When a Zn atom (neighbours O at 1.94, 1.94, 1.96 and 2.06 Å; nearest metal Ga at 2.91 Å; 4.58 Å from the defect) at an O vacancy holding one H (charge 0; as H on metal; the missing O was bonded to 1 Ga and 3 Zn; nearest metals Zn at 1.9 Å, Zn at 2.1 Å, Ga at 2.1 Å, Zn at 3.0 Å and Ga at 3.3 Å) in amorphous gallium zinc oxide with an atomic Ga:Zn ratio of 1:1 is calculated with r²SCAN (remark: not checked against measurements; a learned potential made the glass; the structure isn't a minimum in HSE06; it may ionize in a larger cell; the isotropic part lacks core polarization; this form is never the stable one in HSE06), the isotropic HFCC of ⁶⁷Zn is 37.2 MHz, the ⁶⁷Zn hyperfine coupling A_xx (smallest-magnitude principal value) is 36.7 MHz, the intermediate-magnitude principal value of the ⁶⁷Zn hyperfine tensor is 37.3 MHz and the principal ⁶⁷Zn hyperfine coupling constant of largest magnitude is 37.7 MHz.